First-principles data

| crystal | space group | theory | result |
|---|---|---|---|
| Sn$_{2}$In$_{3}$Mg | Cmmm, no. 65 | DFT-r2SCAN | Im ε$_{inter}$ at ħω = 3 eV 6.3; Im ε$_{inter}$ at ħω = 5 eV 1.3 |
| Ru$_{2}$Ni | Cmcm, no. 63 | DFT-r2SCAN | Im ε$_{inter}$ at ħω = 0.5 eV 127; Im ε$_{inter}$ at ħω = 0.75 eV 95; Im ε$_{inter}$ at ħω = 1 eV 85; Im ε$_{inter}$ at ħω = 1.25 eV 74; Im ε$_{inter}$ at ħω = 1.5 eV 66; Im ε$_{inter}$ at ħω = 2 eV 51 |
| Ta$_{2}$CuO$_{6}$ | Pmmm, no. 47 | r2SCAN+U | nearest-neighbour Ta–O distance 1.92 angstrom; nearest-neighbour Cu–O distance 1.96 angstrom |
| AgSe$_{2}$ | C2/m, no. 12 | r2SCAN+rVV10 | EFG V$_{zz}$ (Ag) 12.1 ×10²¹ V/m²; η$_{Q}$(Ag) 0.11 |
| Ni$_{3}$GeP | Cm, no. 8 | DFT-r2SCAN | R(450 nm) 46 %; R(550 nm) 53 %; R(633 nm) 57 %; R(650 nm) 57 % |
| Sn$_{3}$Au$_{2}$Sr$_{3}$ | Cmcm, no. 63 | DFT-r2SCAN | shear modulus μ 29.8 GPa; Young's modulus 74.8 GPa; Poisson ratio 0.25; ρ 7.41 g/cm³; modulus of hydrostatic compression 50.1 GPa; A^U 0.11 |
| PrCuGe2 | Cmcm | DFT-r2SCAN | Im ε$_{inter}$ at ħω = 3 eV 14; Im ε$_{inter}$ at ħω = 5 eV 9.0 |
| AlAu$_{2}$Sc$_{2}$ | P4/mbm, no. 127 | DFT-r2SCAN | nearest-neighbour Sc–Au distance 2.73 angstrom; nearest-neighbour Au–Al distance 2.88 angstrom |
| rhombohedral MnY₃K₄Te₈ | R-3m, rhombohedral | r2SCAN+rVV10 | Bader volume averaged over K sites 22.3 Å^3; Bader volume averaged over Y sites 16.4 Å^3; Bader volume averaged over Mn sites 14.5 Å^3; Bader volume averaged over Te sites 48.9 Å^3 |
| SnZnF$_{4}$ | P1, no. 1 | DFT-r2SCAN | 2p orbital population per F atom (occupied states) 5.7; VBM-referenced center of mass of the occupied F 2p partial DOS -4.05 eV |
| C6H4N6O8Pb3 | C2/c | r2SCAN+rVV10 | calculated minimum direct band gap with spin-orbit coupling 3.57 eV |
| AlZnCu$_{2}$ | P4/mmm, no. 123 | DFT-r2SCAN | orbital-resolved DOS at E$_{F}$ for Cu 3d (eV⁻¹ per Cu atom) 0.052; orbital-resolved DOS at E$_{F}$ for Zn 3d (eV⁻¹ per Zn atom) 0.005; orbital-resolved DOS at E$_{F}$ for Al 3p (eV⁻¹ per Al atom) 0.23 |